DFT results

Task: estimate the DFT-PBEsol result for the (0001) surface of La2Ni2S (space group R-3m) (no spin).
Answer: workfunction 4.36 eV

Task: estimate the DFT-r2SCAN result for a (111) slab of tetragonal TiAl2Si (space group P42/mmc, tetragonal).
Answer: workfunction 4.18 eV

Q: What does DFT-r2SCAN give for a (331) slab of orthorhombic TaVMo4 (space group Cmmm, orthorhombic)?
A: The workfunction is 3.99 eV.

Q: What does DFT-r2SCAN give for a (01-13) slab of trigonal RbZr2S3 (space group P-3m1, trigonal)?
A: The workfunction is 2.62 eV.

Task: estimate the DFT-r2SCAN result for a (100) slab of cubic Pt3Ti2Ta2O12 (space group Pn-3, cubic).
Answer: workfunction 6.07 eV

Task: estimate the DFT-r2SCAN result for a (110) slab of tetragonal Pd4Pb (space group I4/m, tetragonal).
Answer: workfunction 4.47 eV

Q: What does DFT-r2SCAN give for a (211) slab of cubic Tm3Rh4Ge13 (space group Pm-3n, cubic)?
A: The workfunction is 4.36 eV.

Q: What does DFT-r2SCAN give for a (102) slab of monoclinic Nb7C6 (space group C2/m, monoclinic)?
A: The workfunction is 3.63 eV.

Q: What does DFT-r2SCAN give for a (10-12) slab of trigonal Hf4Ge2N3 (space group P-3m1, trigonal)?
A: The workfunction is 4.00 eV.

Task: estimate the DFT-r2SCAN result for the (112) surface of HfTiWGa4 (space group I-4m2).
Answer: workfunction 4.36 eV

Task: estimate the DFT-r2SCAN result for a (11-22) slab of hexagonal KWO3 (space group P63/mmc, hexagonal).
Answer: workfunction 3.52 eV

Task: estimate the DFT-r2SCAN result for a (11-20) slab of hexagonal RuIr3Zn12 (space group P-6m2, hexagonal).
Answer: workfunction 4.33 eV

Task: estimate the DFT-r2SCAN result for a (112) slab of tetragonal Ti2Ru4AlSi (space group P4/mmm, tetragonal).
Answer: workfunction 4.52 eV

Task: estimate the DFT-r2SCAN result for a (132) slab of monoclinic SrCaLaCu2ZnSi3 (space group C2/m, monoclinic).
Answer: workfunction 3.53 eV

Task: estimate the DFT-r2SCAN result for a (010) slab of orthorhombic Ni3GaGe2Si3 (space group Imm2, orthorhombic) (spin-unpolarized).
Answer: workfunction 4.83 eV

Q: What does r2SCAN+rVV10 give for a (110) slab of tetragonal Ba7Bi3 (space group I4/mmm, tetragonal)?
A: The workfunction is 2.14 eV.